Calculated properties

With SevenNet-0 (machine-learned potential), we obtain for rhombohedral CaReF6 (R-3m) a volume of 13.3 Å³ per atom. With MACE-MPA-0 (machine-learned potential), we obtain for Ti3GaN (Cmcm) a shear modulus (Hill average) of 84.92 GPa, a Young's modulus (Hill average) of 213.2 GPa, a Poisson's ratio (Hill average) of 0.255, a longitudinal speed of sound in a polycrystal of 6.874 km/s, a transverse speed of sound in a polycrystal of 3.941 km/s and an elastic Debye temperature of 543.3 K. Calculations on Ba2HfSTe2Se (Immm) (+0.8% biaxial strain in the (010) plane) with HSE06 yield a longest distance from S to its first shell of neighbours of 2.503 Å and a strain normal to the (010) plane of -0.384 %. Calculations on rhombohedral Mg4Pt2PdIn (R-3m) (on the lattice of Mg4Pt2PdAg) with HISS yield a calculated band gap of 0.00 eV.